First-principles data

According to r2SCAN+rVV10, the (100) surface of Cd4AsP3 [P21] has a γ_surf of 0.7 J m⁻².

According to r2SCAN+rVV10, the (100) surface of K1 Na1 Sb2 Se4 [No. 1] (remark: may be polar) has a γ_surf of 0.2 J m⁻².

According to r2SCAN+rVV10, the (103) surface of Pd2Pt [Pnma] has a γ_surf of 2.1 J m⁻².

According to DFT-r2SCAN, the (101̄2) surface of Er2 Ga1 Hg3 [No. 156] has a γ_surf of 1.0 J m⁻².

According to DFT-PBEsol, the (11-20) surface of Ta2IrAl3 [P63/mmc] has a γ_surf of 2.3 J m⁻².

According to DFT-r2SCAN, the (203) surface of Ba1 O6 Ru3 [No. 63] (remark: may be polar) has a γ_surf of 1.2 J m⁻².

At the DFT-r2SCAN level, the (10-13) surface of Y2ZrBeB5 [P-6m2] shows a γ_surf of 1.9 J m⁻².

At the DFT-r2SCAN level, the (213̄0) surface of Mg2 O4 Si1 [No. 164] shows a γ_surf of 1.7 J m⁻².

At the r2SCAN+rVV10 level, the (10-11) surface of Pt4Ge3SiTe4 [R3] (remark: may be polar) shows a γ_surf of 1.1 J m⁻².

At the DFT-r2SCAN level, the (0001) surface of hcp Ag shows a γ_surf of 0.9 J m⁻². As measured, Ag (Fm-3m) has a mean surface energy of 1.14 J/m² (crystal-vapor).

At the DFT-r2SCAN level, the (11-23) surface of Nb3BN [R-3] shows a γ_surf of 2.3 J m⁻².

According to DFT-r2SCAN, the (103) surface of Fe2 O3 Pr2 Te2 [No. 139] has a γ_surf of 0.7 J m⁻².

According to DFT-r2SCAN, the (0001) surface of Co1 Mn9 N12 Zn2 [No. 156] has a γ_surf of 1.1 J m⁻².

At the r2SCAN+rVV10 level, the (001) surface of Cs2CdGeTe4 [Fddd] shows a γ_surf of 0.2 J m⁻².

According to DFT-r2SCAN, the (100) surface of S5 V2 [No. 1] has a γ_surf of 0.3 J m⁻².

At the DFT-r2SCAN level, the (101) surface of Y2Si2O7 [P21/m] shows a γ_surf of 1.1 J m⁻².

At the DFT-r2SCAN level, the (100) surface of O2 Si1 [No. 12] shows a γ_surf of 0.1 J m⁻². Experiment gives O2 Si1 (amorphous) a mean surface energy of 0.27 J/m² (surface enthalpy).

According to DFT-r2SCAN, the (010) surface of Co1 Fe1 Si2 [No. 11] has a γ_surf of 2.1 J m⁻².

According to DFT-r2SCAN, the (10-11) surface of CoAl6Si2 [P-62m] (no spin) has a γ_surf of 1.1 J m⁻².

According to r2SCAN+rVV10, the (001) surface of Au2 Cd1 Cs2 [No. 71] has a γ_surf of 0.2 J m⁻².

According to r2SCAN+rVV10, the (101) surface of Si1 Te4 Tl2 [No. 62] has a γ_surf of 0.3 J m⁻².

At the r2SCAN+rVV10 level, the (001) surface of B4 F4 H16 P4 [No. 8] (remark: may be polar) shows a γ_surf of 0.5 J m⁻².

According to DFT-PBEsol, the (11-24) surface of TiNbB4 [P6/mmm] has a γ_surf of 3.0 J m⁻².

According to DFT-r2SCAN, the (120) surface of Al2 As4 Mg1 Si1 [No. 31] has a γ_surf of 0.7 J m⁻².

According to DFT-r2SCAN, the (100) surface of CaLu2O4 [Pnma] has a γ_surf of 1.2 J m⁻².

According to DFT-r2SCAN, the (100) surface of Ac1 Be2 O5 Sm1 [No. 9] has a γ_surf of 1.1 J m⁻².

According to DFT-r2SCAN, the (112̄0) surface of Mo1 O3 [No. 146] has a γ_surf of 0.6 J m⁻².

At the DFT-r2SCAN level, the (011̄1) surface of Ba1 Mg2 N2 [No. 164] shows a γ_surf of 0.6 J m⁻².

At the DFT-r2SCAN level, the (111) surface of KBa2V4Si2N11 [P4bm] (remark: may be polar) shows a γ_surf of 1.4 J m⁻².

At the r2SCAN+rVV10 level, the (113) surface of Al1 Sb1 [No. 113] shows a γ_surf of 0.7 J m⁻².

According to DFT-r2SCAN, the (010) surface of YMg4Cu [Cmmm] has a γ_surf of 0.9 J m⁻².

At the r2SCAN+rVV10 level, the (11̄0) surface of Br2 F8 Li1 Mo2 Na1 O2 [No. 2] shows a γ_surf of 0.2 J m⁻².